Computed values

r²SCAN run on Sc8AsP3Te3 (space group R-3m, no. 166) finished: plasma energy = 2.47 eV, Fermi velocity vF (rms) = 3.19 ×10⁵ m/s, product of resistivity and mean free path = 28.7 ×10⁻¹⁶ Ω m², smallest intraband plasma frequency = 1.46 eV, largest principal plasma frequency = 2.84 eV, ρλ along the most favorable axis = 22.1 ×10⁻¹⁶ Ω m²
r²SCAN run on Sr2NiCuSn4 intermetallic (space group Amm2, no. 38) finished: plasma energy = 4.20 eV, Fermi velocity vF (rms) = 6.52 ×10⁵ m/s, product of resistivity and mean free path = 18.9 ×10⁻¹⁶ Ω m², smallest intraband plasma frequency = 3.42 eV, largest principal plasma frequency = 4.63 eV, ρλ along the most favorable axis = 15.1 ×10⁻¹⁶ Ω m²
r²SCAN run on Co5ZnGa4 intermetallic (space group P4/mmm, no. 123) finished: plasma energy = 3.28 eV, Fermi velocity vF (rms) = 4.12 ×10⁵ m/s, product of resistivity and mean free path = 20.0 ×10⁻¹⁶ Ω m², smallest intraband plasma frequency = 2.84 eV, largest principal plasma frequency = 3.48 eV, ρλ along the most favorable axis = 17.7 ×10⁻¹⁶ Ω m²
r²SCAN run on NbV2Mo intermetallic (space group P4/mmm, no. 123) finished: plasma energy = 5.96 eV, Fermi velocity vF (rms) = 4.29 ×10⁵ m/s, product of resistivity and mean free path = 6.46 ×10⁻¹⁶ Ω m², smallest intraband plasma frequency = 4.91 eV, largest principal plasma frequency = 6.43 eV, ρλ along the most favorable axis = 5.46 ×10⁻¹⁶ Ω m²
r²SCAN run on La2Rh2Si (space group C2/c) finished: plasma energy = 2.49 eV, Fermi velocity vF (rms) = 2.79 ×10⁵ m/s, product of resistivity and mean free path = 24.4 ×10⁻¹⁶ Ω m², smallest intraband plasma frequency = 2.18 eV, largest principal plasma frequency = 3.00 eV, ρλ along the most favorable axis = 18.0 ×10⁻¹⁶ Ω m²
r²SCAN run on Hf3NbV8 intermetallic (space group R3m, no. 160) finished: plasma energy = 2.51 eV, Fermi velocity vF (rms) = 1.53 ×10⁵ m/s, product of resistivity and mean free path = 13.6 ×10⁻¹⁶ Ω m², smallest intraband plasma frequency = 2.02 eV, largest principal plasma frequency = 2.73 eV, ρλ along the most favorable axis = 12.0 ×10⁻¹⁶ Ω m²
r²SCAN run on Sr2Mg12Ga7 (space group P-3) finished: plasma energy = 3.53 eV, Fermi velocity vF (rms) = 4.66 ×10⁵ m/s, product of resistivity and mean free path = 20.2 ×10⁻¹⁶ Ω m², smallest intraband plasma frequency = 2.76 eV, largest principal plasma frequency = 4.71 eV, ρλ along the most favorable axis = 12.5 ×10⁻¹⁶ Ω m²
r2SCAN+rVV10 run on barium indium antimonide Ba3In2Sb4 (space group C2/m, no. 12) finished: plasma energy = 0.98 eV, Fermi velocity vF (rms) = 3.41 ×10⁵ m/s, product of resistivity and mean free path = 188 ×10⁻¹⁶ Ω m², smallest intraband plasma frequency = 0.37 eV, largest principal plasma frequency = 1.53 eV, ρλ along the most favorable axis = 83.5 ×10⁻¹⁶ Ω m²